Simulation summary

Task: estimate the r2SCAN result for tetragonal TaP (tantalum phosphide) [#109] (remark: doubtful: it includes the strain energy of another functional's geometry).
Answer: enthalpy of formation -1.0 eV atom⁻¹